Computed values

| Compound | Symmetry | Functional | Result |
|---|---|---|---|
| ordered Ta$_{0.5}$Nb$_{0.5}$N | Pmm2 | PET-OMat-S (machine-learned potential) | volume 11.0 Å³ per atom |
| SnSi3C4 | P-43m | MACE-MPA-0+D3(BJ) (machine-learned potential) | longitudinal speed of sound in a polycrystal 8.632 km/s; transverse speed of sound in a polycrystal 5.037 km/s; elastic Debye temperature 736.9 K |